DFT results

| formula | method | minimum Zn distance at the step's foot [angstrom] | atoms-in-molecules (Bader) charge at the step foot [e] | absolute value of the Hirshfeld magnetic moment at the step's foot [Bohr magnetons] |
|---|---|---|---|---|
| Ag/Zn(0001) (single adatom, B step, triangular microfacet) | r2SCAN+rVV10 | 2.59 | -0.16 | 0.00 |